Compound; Space group; System; Theory; Remark; Result
amorphous In-Ga-Zn-O (In:Ga:Zn = 2:1:3); -; "O atom (bonded to 1 In, 1 Ga and 2 Zn; 2.76 Å from the defect) at an O vacancy holding one H (charge -1; as H on metal; the missing O was bonded to 2 In, 1 Ga and 1 Zn; nearest metals In at 2.0 Å, In at 2.2 Å, Zn at 2.5 Å, Ga at 3.0 Å and Zn at 3.1 Å)"; r2SCAN; "not checked against measurements; a learned potential made the glass; metals trap two of the electrons, and in HSE06 such forms are almost never as stable as charge +1; without the cell's charged background, about 0.2 eV higher per unit of positive charge; with the core hole its sign may differ"; "initial-state chemical shift of the O 1s binding energy from its mean in the defect-free film 0.18 eV; defect-induced initial-state shift in the O 1s binding energy of the same atom 0.07 eV"
reaction Ni(dmap)2(g) + 2 SiH4(g) → Ni(s) + 2 SiH3OCH(CH2N(CH3)2)(CH3)(g) + H2(g); -; dmap: 1-dimethylamino-2-propoxide; rev-vdW-DF2; this method missed its lab check, putting depositions too far uphill; "electronic energy of reaction -2.16 eV; reaction free energy ΔG(T = 200 °C, pi = 1 bar for each gas) -2.36 eV; reaction free energy ΔG(T = 300 °C, pi = 1 bar for each gas) -2.41 eV; reaction free energy ΔG(T = 400 °C, pi = 1 bar for each gas) -2.46 eV"
amorphous In-Ga-Zn oxide (In:Ga:Zn = 1:2:1); -; O atom (bonded to 1 In, 1 Ga and 1 Zn at 1.88 to 2.15 Å), defect-free, quenched sample 7; LAK on r²SCAN geometries; "such values missed their lab check; a learned potential made the glass; the sign means little, as η is near 1"; ¹⁷O quadrupolar coupling constant C_Q -3.79 MHz
GaN; -; substitutional In on the Ga site complexed with a N interstitial, total magnetic moment 1 μB for q = +2 and 2 μB for q = +1; DD-r²SCAN; "the pair isn't bound at some charges; such barriers missed their lab check, and real ones can be far lower"; "Marcus activation energy for electron capture by the defect in charge state +2 1.37 eV; classical thermal barrier for hole capture from the 1D configuration-coordinate model, starting charge state +1 0.03 eV; hole capture barrier from Marcus theory (initial charge state +1) 0.04 eV"
gas-phase reaction Sc(OEt)3 + H2O → Sc(OH)(OEt)2 + EtOH; -; -; transition-state theory on ωB97M(2)//PBE0-D3(BJ); "not checked against measurements; the saddle lies below the separated products; the reactants first form a complex; the barrier from the reactants' complex may be much higher"; log10 of the reaction frequency per molecule (s⁻¹) in 100 Pa of co-reactant at 200 °C 6.9
amorphous indium zinc oxide with an atomic In:Zn ratio of 5:1; -; "O atom (bonded to 3 In and 1 Zn; 3.34 Å from the defect) at interstitial H (charge -1; as a hydroxyl; nearest metals Zn at 2.5 Å, In at 2.6 Å, In at 2.6 Å, In at 2.7 Å and In at 3.1 Å)"; HSE06 on r²SCAN geometries; "such values missed their lab check; a learned potential made the glass; it may ionize in a larger cell; metals trap two of the electrons, and in HSE06 such forms are almost never as stable as charge +1; includes a lasting rearrangement of the glass"; ¹⁷O quadrupolar coupling constant C_Q -2.14 MHz
rutile TiO₂; P4₂/mnm, tetragonal; substitutional Ca on the Ti site, growth conditions chosen to minimise the dopant's formation energy, chemical potentials of -6.27 eV (Ca) and -7.76 eV (Ti) referenced to the elements; r²SCAN with HSE06 band edges; not checked against measurements; formation energy E_f of the defect with charge 0 for a Fermi level at the top of the valence band 4.20 eV
the reaction BF* + H* → HF* + B* on Pt(111); -; -; RPBE//rev-vdW-DF2; "the saddle is only one stage's, and another may be higher; DFT didn't follow the whole path"; activation barrier with respect to the separately adsorbed reactants 2.37 eV
cubic ScAl; Pm3̄m, cubic; Mg diffusion via vacancies, replacing scandium, with a scandium-site vacancy as its partner; r2SCAN; -; "QTAIM charge of Mg in the ground-state configuration 1.52 e; local magnetic moment on Mg in the most stable configuration 0 μB; ΔV_rel (ground state) -12.4 Å³; shortest Mg–Al interatomic distance in the most stable configuration 2.86 Å; shortest Mg–Sc interatomic distance in the most stable configuration 3.25 Å"
clean ZnO(101̄0) (wurtzite); -; "band of the Zn-O stretch of O bonded to Hf and three Zn (mixed with the motion of the slab's own bonds; one mode per cell) at the reacting site after the step HfCl4 → HfCl3* + Cl*, cell area 1.3 nm²"; rev-vdW-DF2; the product may have lower forms; average bond length for the stretching mode 2.097 Å
Si₃N₄ layer on the (001) surface of silicon; -; "Si atom (bonded to 4 N at 1.68 to 1.79 Å; 2.3 Å from the defect's centre; 1.0 Å into the amorphous Si3N4 from the interface) at interstitial H (charge +1; 0.4 Å into the Si from the interface) in a stack"; HSE06 ΔSCF; "atoms' shifts narrowly missed their lab check; one small model of the interface; the frozen core made Si's shifts 12% too large in test molecules; includes this model's interface dipole"; Si 2p binding energy shift with respect to the average in the interior of defect-free silicon 2.80 eV
gaseous Cu(acac)(CH3); -; acac: acetylacetonate; ωB97M-V//ωB97X-D3(BJ); -; multiplicity of the most stable spin state 2
bare Ru(0001); -; "C atom (bonded to N and 3 C; one of 2 alike) of intact adsorbed SiH2(NHtBu)2, coverage 0.63 per nm²"; RPBE ΔSCF on r²SCAN+rVV10 geometries; "its lab check passed, but had no case like this; at best metastable, as a reacted form is lower"; EB(C 1s) (EF = 0, calibrated to one experimental line) 285.83 eV
pristine Cu(111); -; "C atom (in C8H13Pt; bonded to 3 C and Pt) of the adsorbed product of the step Pt(MeCp)Me3 → Pt(MeCp)Me2* + Me*, surface concentration Γ = 1.14 nm⁻²"; PBEsol ΔSCF on r²SCAN+rVV10 geometries; "its lab check passed, but had no case like this; the product may have lower forms"; EB(C 1s) (EF = 0, calibrated to one experimental line) 285.04 eV
bare Co(0001); -; "surface Co atom (bonded to 9 Co, and to C of the adsorbate; 0.1 Å above the adsorbate-free surface's top heavy atom; one of 3 alike) beside reacted ZnMe2 (split into CH3Zn (on Co) and CH3 (on Co)), coverage 1.19 per nm²"; PBEsol ΔSCF on r²SCAN+rVV10 geometries; "its lab check passed, but had no case like this; other products may be lower; about the mean of a spin-split line"; Co 2p3/2 binding energy shift relative to the substrate peak -0.14 eV
Ta₂O₅ glass; -; reaction Ta-O + HBr → Ta-Br + H-O of one molecule with one Ta-O bond, one representative bond, d(Ta–O) = 1.9 Å, forming ∠Ta–O–Ta = 125° and 140°, attacked Ta bound to 6 O, leaving O to 3 Ta; r²SCAN+rVV10; "this method missed its lab check on reaction energies; a learned potential made the glass; other bonds change too; the search is unsure in glasses with a metal; the molecule splits at another bond first; the attacked bond doesn't fully break"; "free energy change of the reaction at 25 °C with every gaseous species at 1 bar 2.88 eV; free energy change of the reaction at 400 °C with every gaseous species at 1 bar 3.51 eV; free energy change of the reaction at 900 °C with every gaseous species at 1 bar 4.32 eV"
Si; -; Bi substitutional complexed with a S substitutional, charge +1, C3v symmetry, atom: the defect's S, with 3 Si as neighbours; HSE06 at r²SCAN's lattice; -; Einstein wavenumber ν̃_E in the stiffest direction with the remaining atoms held fixed (supercell of 64 sites, one k-point) 310 cm-1
amorphous indium gallium oxide with an atomic In:Ga ratio of 1:1; -; O atom (neighbours Ga at 1.94 Å (which has 4 O), Ga at 1.95 Å (4 O), Ga at 2.17 Å (5 O), In at 2.25 Å (5 O)), sample 8, generated by quenching, no defect introduced; r2SCAN; "not checked against measurements; a learned potential made the glass"; initial-state chemical shift of the O 1s binding energy from its mean in the defect-free film 0.86 eV
amorphous In-Ga-Zn-O (In:Ga:Zn = 2:3:1); -; "O atom (bonded to 2 In and 1 Ga; 3.16 Å from the defect) at an O vacancy holding two H (charge +2; as one H on metal and a hydroxyl; the missing O was bonded to 2 In and 1 Ga; nearest metals Ga at 1.8 Å, In at 2.1 Å, In at 2.5 Å, Ga at 2.9 Å and Zn at 3.1 Å)"; r2SCAN; "such values missed their lab check; a learned potential made the glass"; "¹⁷O quadrupolar coupling constant C_Q 4.14 MHz; quadrupolar asymmetry 0.11"
a-HfO₂/a-Al₂O₃ stack; -; "O vacancy (charge 0; 0.1 Å into the amorphous Al2O3 from the interface; nearest its centre are Al at 1.4 Å, Hf at 2.1 Å and Al at 2.1 Å) in a stack"; PBEsol on HSE06 geometries; "atoms' shifts narrowly missed their lab check; one small model of the interface; a lower structure may be missing"; "defect-induced initial-state O 1s binding-energy shift for one atom 2.8 Å from the defect center (lower-valued of 2 site types at that distance) -0.06 eV; defect-induced initial-state O 1s binding-energy shift for one atom 2.8 Å from the defect center (higher-valued of 2 site types at that distance) 0.16 eV; defect-induced initial-state O 1s binding-energy shift for one atom 2.9 Å from the defect center (lower-valued of 2 site types at that distance) -0.09 eV; defect-induced initial-state O 1s binding-energy shift for one atom 2.9 Å from the defect center (higher-valued of 2 site types at that distance) 0.05 eV; defect-induced initial-state O 1s core-level shift for one atom 3.0 Å from the defect center 0.00 eV; defect-induced initial-state Al 2p core-level shift for one atom 3.1 Å from the defect center 0.04 eV"
monoclinic HfO2; P21/c; Sn on Hf's site next to interstitial H, net spin 0 μB at charge +1 and 1 μB at charge 0; HISS; "one charge is never the lowest (negative U); such values missed their lab check"; "vertical emission energy for recombination of a conduction band electron with the defect in charge state +1 0.07 eV; vertical absorption energy for exciting an electron from the defect at charge 0 to the conduction band 2.91 eV"
interstitial H in amorphous In-Ge-O with an In/Ge atomic ratio of 5/1; -; N = 155 atoms, sample 1; HISS; "a learned potential made the glass; not checked against measurements"; "conduction band minimum minus the (+1/-1) transition level from the lowest formation energy over sites in each charge state (only the hydride included for -1) -0.77 eV; EC − ε(+1/-1) with each charge state at its lowest-energy site -0.48 eV"
amorphous In-Ga-Zn-O (In:Ga:Zn = 3:2:1); -; "Ga atom (bonded to 4 O; 3.07 Å from the defect) at an O vacancy holding one H (charge -1; as H on metal; the missing O was bonded to 2 In, 1 Ga and 1 Zn; nearest metals Ga at 2.1 Å, In at 2.1 Å, Zn at 2.5 Å, In at 2.5 Å and In at 3.6 Å)"; HSE06 on r²SCAN geometries; "such values missed their lab check; a learned potential made the glass; metals trap two of the electrons, and in HSE06 such forms are almost never as stable as charge +1; includes a lasting rearrangement of the glass"; ⁷¹Ga quadrupole coupling constant (C_Q) -12.3 MHz
cubic TiC; Fm3̄m, cubic; In diffusing interstitially; r2SCAN; not checked against measurements; "barrier to long-range 3D migration 4.43 eV; formation energy of the highest transition state for In migration, referenced to bulk In 13.64 eV; energy of the true interstitial relative to the lowest-energy configuration, in which it occupies a host site 3.12 eV; migration barrier for purely interstitial diffusion, without occupying a host lattice site 1.32 eV"
clean hexagonal La₂O₃(0001); -; "F atom (bonded to 3 La of the surface; F-surface La 2.36 to 2.98 Å) of reacted XeF2 (split into Xe (on La) and 2 × F (on La)), surface concentration Γ = 0.83 nm⁻²"; r²SCAN+rVV10; other products may be lower; height above the topmost non-hydrogen atom of the adsorbate-free surface 1.0 Å
β-Ga₂O₃; -; substitutional Pd on the Ga site, Ga sublattice position coordinated by 6 O atoms, mean separation 2.00 Å, total spin magnetization 0 μB (charge state +1), 1 μB (charge state 0); r2SCAN; such barriers missed their lab check, and real ones can be far lower; Marcus activation energy for electron capture by the defect in charge state +1 0.01 eV
amorphous In-Ga-Zn-O (In:Ga:Zn = 4:2:3); -; "O atom (bonded to 3 In and 1 Zn; 3.63 Å from the defect) at an O vacancy with one H 3.4 Å away (charge -1; as H on metal; the missing O was bonded to 1 In, 1 Ga and 2 Zn; the metals nearest to the vacant site are In at 1.4 Å, In at 2.1 Å, In at 2.1 Å, Zn at 3.0 Å and Ga at 3.4 Å)"; r2SCAN; "such values missed their lab check; a learned potential made the glass; metals trap two of the electrons, and in HSE06 such forms are almost never as stable as charge +1"; "¹⁷O quadrupolar coupling constant C_Q -2.39 MHz; quadrupolar asymmetry 0.47"
clean GaSb(110) surface; -; reaction As (adatom) + Sb (top layer) → As (top layer) + Sb (adatom) (incorporation of an adatom), 1.58 nm² surface cell; HSE06-D3(BJ)//r²SCAN+rVV10; "not checked against measurements; includes a rearrangement of the surface"; energy of incorporation, negative when favorable -0.26 eV
monoclinic ZrO₂; -; substitutional Cl on the O site complexed with the F interstitial, lowest formation energy configuration for each q; DD-r²SCAN; "the supercell may bias an open shell's anisotropy; not checked against measurements"; "lowest principal value of the elastic dipole tensor for q = -1, EF = E_VBM (positive = expansive) 10.6 eV; intermediate principal component of the defect elastic dipole in charge state -1, Fermi energy at the valence-band maximum, positive for a defect that expands the host 14.0 eV; maximum principal elastic dipole, charge -1, EF − E_VBM = 0 (positive for expansion) 18.3 eV"
amorphous In-Ga oxide (In:Ga = 1:2); -; "Ga atom (bonded to 6 O; 3.73 Å from the defect) at an O vacancy (charge 0; the missing O was bonded to 1 In and 2 Ga; nearest metals Ga at 1.6 Å, In at 1.7 Å, Ga at 1.9 Å, Ga at 3.0 Å and Ga at 3.4 Å)"; r2SCAN; "such values missed their lab check; a learned potential made the glass"; "⁷¹Ga quadrupole coupling constant (C_Q) 6.7 MHz; quadrupolar asymmetry 0.81"
cubic ordered ZnSe₀.₂₅S₀.₇₅; P4̄3m, cubic; O interstitial, ordered structure, atoms exchanged with the bulk elements; rev-vdW-DF2 with HSE06 band edges; "a lower state may be missing; not checked against measurements"; "defect formation energy E^f for a mid-gap Fermi level 0.04 eV; energetically most favorable charge state, Fermi level halfway between VBM and CBM 0.00 e"
amorphous Ga-Zn oxide (Ga:Zn = 5:1); -; "O atom (bonded to 2 Ga and 1 Zn; 2.90 Å from the defect) at an O vacancy (charge +2; the missing O was bonded to 3 Ga; nearest metals Ga at 1.9 Å, Ga at 2.6 Å, Ga at 2.8 Å, Ga at 3.0 Å and Ga at 3.0 Å)"; HSE06 on r²SCAN geometries; "such values missed their lab check; a learned potential made the glass; includes a lasting rearrangement of the glass; the sign means little, as η is near 1"; ¹⁷O quadrupolar coupling constant C_Q 5.40 MHz